First-principles data

rev-vdW-DF2 run on (101)-oriented alpha-cristobalite SiO2 with 4.9 Q3 Si-OH surface sites per nm², band of the C-C stretch of CH3 bonded to C (mixed with the wag of CH2 bonded to C and Si; one mode per cell) at the reacting site after the step O-H* + Si(nPr)Cl3 → O-Si(nPr)Cl2* + HCl, simulation cell of 1.6 nm² (remark: such values missed their lab check in r2SCAN+rVV10; the product may have lower forms) finished: harmonic frequency = 1022 1/cm
rev-vdW-DF2 run on bare Si(001) slab with the (2×1) reconstruction, band of the symmetric N-H stretch of NH2 bonded to Si (one mode per cell) at the reacting site after the step NH3(g) → NH2* + H* (at the two atoms of one dimer (bare Si and bare Si)), simulation cell of 2.4 nm² (remark: the product may have lower forms) finished: harmonic frequency = 3407 1/cm